Computed values

Crystal, Space group, System, Functional, Computed smallest valence-to-conduction band gap at the same k-point [eV]
Sr2HfTe4, Pbam, "(010) surface, 19.7 Å film", N12-SX, 1.326
MgBe2Zn2S5, R3m, "(11-20)-oriented surface, 3.7 Å thick film", HSE, 4.363
Ba2AuP, R3m, "(11-20)-oriented surface, 4.6 Å thick film", DFT-LDA, 1.208
MgCdSSe, P3m1, -, HSE, 2.737
Hg2ZnTe3, I-4m2, "(100)-oriented surface, 6.7 Å thick film", HSE, 1.607
Cu2HgGeSSe3, Cm, "(010)-oriented surface, 4.0 Å thick film", r²SCAN, 1.494
Pb4SnSeTe4, I4mm, "(110)-oriented surface, 12.7 Å thick film", HISS, 1.282
Li3AlGa2O6, Cm, -, GW (G0W0@r²SCAN), 3.477